DFT results

1. wurtzite Zn0.67Mg0.33O doped with Ga (12.5% of cation sites), charge-compensated by cation vacancies (6.25% of cation sites), no applied stress, one SQS realization with cell contents Zn23Mg16Ga6O48: r2SCAN+rVV10 (remark: not checked against measurements) a-axis lattice constant 3.248 Å, unit-cell dimension along the c axis 5.074 Å
2. NiAs-type IrSn [P63/mmc]: RPBE cell parameter a 4.0596 Å, length of lattice vector c 5.6848 Å; vs experiment: a = 3.99, c = 5.57 Å (NiAs type (B8))
3. coherent rutile TiO2/HfO2 multilayer with periodic (101) stacking, alternating 2 and 1 cation planes, zero stress, space group P21/c, ideal rutile axes: r2SCAN+rVV10 (remark: not checked against measurements; the rutile cell can't hold a distortion that may lower it) a-axis lattice constant 4.654 Å, length of lattice vector b 4.672 Å, length of lattice vector c 3.045 Å, V_cell/Z 33.10 Å3, largest absolute difference between a cell angle and 90° 0.2 deg
4. layered hexagonal Al0.75Sc0.25N alloyed with Zn and Si (8.33% and 8.33% of the cation sublattice, respectively), flat layers imposed, no applied stress, one SQS realization with cell contents Al28Sc12Si4Zn4N48: GGA-PBEsol (remark: not checked against measurements) a-axis lattice constant 3.395 Å, unit-cell dimension along the c axis 4.267 Å
5. wurtzite Ga0.75Sc0.25N with 12.5% Y on the cation sublattice, no applied stress, one SQS realization with cell contents Ga30Sc12Y6N48: r2SCAN+rVV10 (remark: not checked against measurements) a-axis lattice constant 3.363 Å, unit-cell dimension along the c axis 5.183 Å
6. YRhB4 [Pbam, orthorhombic], with b the longest axis and c the shortest: r²SCAN cell parameter a 5.954 Å, length of lattice vector b 11.547 Å, length of lattice vector c 3.557 Å
7. La-doped rutile TiO2 with 2 La replacing Ti and 1 O vacancy per 8 formula units, (110) film, +2% biaxial misfit strain, most stable of the configurations tested, P1 phase, ideal rutile frame with a ≤ b: r2SCAN+rVV10 (remark: not checked against measurements; the rutile cell is partly reconstructed; for one orientation of the dopants) a-axis lattice constant 4.978 Å, length of lattice vector b 5.013 Å, length of lattice vector c 3.178 Å, V_cell/Z 38.94 Å3, largest absolute difference between a cell angle and 90° 9.3 deg
8. non-centrosymmetric orthorhombic ZrO2 (Pca2_1) with a cation-site Y fraction of 12.5%, a compensating O-site vacancy fraction of 3.12% and the dopants filling neighbouring cation sheets one at a time perpendicular to the a direction, fully relaxed Zr28Y4O62 supercell: r²SCAN (remark: the polar phase is strongly distorted) a-axis lattice constant 5.275 Å, unit-cell dimension along the b axis 5.125 Å, unit-cell dimension along the c axis 5.132 Å
9. zinc blende Al0.75Sc0.25N with Si on 12.5% of the cation sites and compensating vacancies on 4.17% of the cation sites, stress-free, one quasi-random Al28Sc12Si6N48 cell: r²SCAN (remark: not checked against measurements) a-axis lattice constant 4.476 Å
10. Pca21-phase ZrO2 doped with 6.25% Ga and 6.25% Sc (cation-site basis) and containing 3.12% compensating O vacancies (O-site basis), no applied stress, one SQS realization with cell contents Zr28Ga2Sc2O62: GGA-PBEsol (remark: not checked against measurements; the polar phase is strongly distorted) a-axis lattice constant 5.244 Å, unit-cell dimension along the b axis 5.053 Å, unit-cell dimension along the c axis 5.070 Å
11. wurtzite Al0.67Sc0.33N doped with O (6.25% of anion sites), charge-compensated by cation vacancies (2.08% of cation sites), no applied stress, one SQS realization with cell contents Al31Sc16N45O3: HSE06 (remark: not checked against measurements) a-axis lattice constant 3.264 Å, unit-cell dimension along the c axis 5.000 Å
12. wurtzite GaN with 4.17% B on the cation sublattice, (0001) layer biaxially strained by 0%, one Ga46B2N48 quasirandom cell, no configurational averaging: r2SCAN+rVV10 (remark: not checked against measurements) a-axis lattice constant 3.151 Å, unit-cell dimension along the c axis 5.134 Å
13. ferroelectric orthorhombic (Pca2_1) HfO2 with 3.12% uncompensated oxygen vacancies (per O site), (001)-oriented layer strained 0% along both in-plane axes, Hf32O62 cell: r²SCAN (remark: not checked against measurements) a-axis lattice constant 5.245 Å, unit-cell dimension along the b axis 5.028 Å, unit-cell dimension along the c axis 5.042 Å
14. anatase TiO2 with 4 Ga for Ti and 4 Sb for Ti in 8 formula units, lowest arrangement found, stress-free, space group P2/c, the ideal anatase cell's axes a ≤ b: LDA (remark: not checked against measurements) a-axis lattice constant 3.859 Å, length of lattice vector b 3.859 Å, length of lattice vector c 9.593 Å, V_cell/Z 35.72 Å3, largest absolute difference between a cell angle and 90° 0.1 deg
15. wurtzite AlN co-doped with Zn (16.7% of cation sites) and Zr (16.7% of cation sites), (0001) layer biaxially strained by -1%, one Al32Zn8Zr8N48 quasirandom cell, no configurational averaging: r²SCAN (remark: not checked against measurements) a-axis lattice constant 3.193 Å, unit-cell dimension along the c axis 5.117 Å
16. wurtzite GaN with Yb on 33.3% of the cation sites, stress-free, one quasi-random Ga32Yb16N48 cell: r2SCAN+rVV10 (remark: not checked against measurements) a-axis lattice constant 3.370 Å, unit-cell dimension along the c axis 5.265 Å
17. cubic rocksalt (B1) GaN with 29.2% scandium substitution on the cation sublattice, no applied stress, one SQS realization with cell contents Ga34Sc14N48: r²SCAN a-axis lattice constant 4.311 Å
18. wurtzite AlN with 16.7% B on the cation sublattice, (0001) layer biaxially strained by -1%, one Al40B8N48 quasirandom cell, no configurational averaging: r2SCAN+rVV10 (remark: not checked against measurements) a-axis lattice constant 2.988 Å, unit-cell dimension along the c axis 4.871 Å
19. wurtzite GaN co-doped with Be on 4.17% of cation sites and O on 4.17% of anion sites, no applied stress, one SQS realization with cell contents Ga46Be2N46O2: r2SCAN+rVV10 (remark: not checked against measurements) a-axis lattice constant 3.166 Å, unit-cell dimension along the c axis 5.147 Å
20. cubic rocksalt (B1) Al0.75Sc0.25N with 8.33% indium substitution on the cation sublattice, no applied stress, one SQS realization with cell contents Al32Sc12In4N48: r²SCAN (remark: not checked against measurements) a-axis lattice constant 4.234 Å
21. cubic rocksalt (B1) GaN with zinc and zirconium substituting 25% and 25% of the cations, respectively, no applied stress, one SQS realization with cell contents Ga24Zn12Zr12N48: GGA-PBEsol (remark: not checked against measurements) a-axis lattice constant 4.363 Å
22. BaTiO3 (perovskite, 8 f.u. cell, 6 Ca in place of Ba), stress-free crystal modeled by one SQS with P42mc symmetry, pseudocubic lattice constants a ≤ b ≤ c: r2SCAN+rVV10 (remark: not checked against measurements) a-axis lattice constant 3.855 Å, length of lattice vector b 3.855 Å, length of lattice vector c 3.908 Å, V_cell/Z 58.08 Å3
23. Gd-doped polar orthorhombic Hf0.5Zr0.5O2 (Pca2₁) with Gd on 6.25% of cation sites and charge-compensating vacancies on 1.56% of O sites, (001) layer biaxially strained by -1%, one Hf15Zr15Gd2O63 quasirandom cell, no configurational averaging: r2SCAN+rVV10 (remark: not checked against measurements) a-axis lattice constant 5.216 Å, unit-cell dimension along the b axis 5.007 Å, unit-cell dimension along the c axis 5.129 Å
24. wurtzite ZnO with 41.7% Mg on the cation sublattice, no applied stress, one SQS realization with cell contents Zn28Mg20O48: r2SCAN+rVV10 (remark: not checked against measurements) a-axis lattice constant 3.243 Å, unit-cell dimension along the c axis 5.144 Å
25. Er-doped polar orthorhombic HfO2 (Pca2₁) with Er on 6.25% of cation sites and charge-compensating vacancies on 1.56% of O sites, (111) layer biaxially strained by -2%, one Hf30Er2O63 quasirandom cell, no configurational averaging: r2SCAN+rVV10 (remark: not checked against measurements) a-axis lattice constant 5.193 Å, unit-cell dimension along the b axis 4.997 Å, unit-cell dimension along the c axis 5.048 Å
26. silicon-doped ZrO2 in the polar Pca2_1 phase, Si on 6.25% of cation sites, (001) layer biaxially strained by -1%, one Zr30Si2O64 quasirandom cell, no configurational averaging: LDA (remark: not checked against measurements) a-axis lattice constant 5.184 Å, unit-cell dimension along the b axis 4.954 Å, unit-cell dimension along the c axis 5.044 Å
27. ZrNiP2 [P4/nmm, tetragonal]: r²SCAN cell parameter a 3.596 Å, length of lattice vector c 8.950 Å
28. planar-constrained hexagonal h-Al0.75Sc0.25N with 16.7% of the cations replaced by Y, in-plane cell vectors of the wurtzite phase's (0001) plane scaled by +1% biaxial strain, one special quasi-random Al28Sc12Y8N48 cell: r²SCAN (remark: not checked against measurements) a-axis lattice constant 3.388 Å, unit-cell dimension along the c axis 4.624 Å
29. planar-constrained hexagonal h-Al0.75Sc0.25N with 8.33% of the cations replaced by B, in-plane cell vectors of the wurtzite phase's (0001) plane scaled by +1% biaxial strain, one special quasi-random Al32Sc12B4N48 cell: r²SCAN (remark: not checked against measurements) a-axis lattice constant 3.242 Å, unit-cell dimension along the c axis 4.520 Å
30. perovskite compound BaTiO3, (001) film, 0% epitaxial strain, R3m structure, pseudocubic cell with a ≤ b: r2SCAN+rVV10 (remark: not checked against measurements) a-axis lattice constant 4.006 Å, length of lattice vector b 4.006 Å, length of lattice vector c 4.006 Å, V_cell/Z 64.28 Å3, ⟨B–X–B⟩ angle (B = octahedral cation, X = bridging anion) 172.2 deg, largest absolute difference between a cell angle and 90° 0.2 deg
31. planar-constrained hexagonal h-GaN with 8.33% of the cations replaced by Gd, in-plane cell vectors of the wurtzite phase's (0001) plane scaled by -1% biaxial strain, one special quasi-random Ga44Gd4N48 cell: r²SCAN (remark: not checked against measurements) a-axis lattice constant 3.210 Å, unit-cell dimension along the c axis 5.477 Å
32. ZB GaN containing 25% lutetium (cation basis), no applied stress, one SQS realization with cell contents Ga36Lu12N48: GGA-PBEsol (remark: not checked against measurements) a-axis lattice constant 4.644 Å